formula	system	theory	calculated Eg [eV]	experiment
wurtzite aluminum arsenide	(101̄0)-oriented surface, 10.5 Å slab	HSE03	2.09	bulk AlAs (F-43m): band gap 2.2 eV (0 K)